Simulation summary

[TASK on r2SCAN geometries] hexagonal SiC (4H, P6₃mc) with 3.0×10²¹ Sb atoms/cm³ occupying 6.25% of the C positions, periodic array of neutral dopants, site beside 4 Si (hexagonal), at the undoped r2SCAN lattice, site symmetry 3m, no spin-orbit coupling (remark: not checked against measurements; another form is close in energy, and other methods may prefer it; the valence band edge is ill-defined): theoretical mean energy of the third-lowest minority-spin impurity band in the gap (above the valence band edge) = 2.20 eV, theoretical bottom of the third-lowest minority-spin impurity band in the gap (above the valence band edge) = 1.73 eV, theoretical top of the third-lowest minority-spin impurity band in the gap (above the valence band edge) = 2.69 eV, filling of the third-lowest minority-spin impurity band in the gap = 19 %, share on Sb of the third-lowest minority-spin impurity band in the gap = 20 %, share on Sb's neighbors of the third-lowest minority-spin impurity band in the gap = 28 %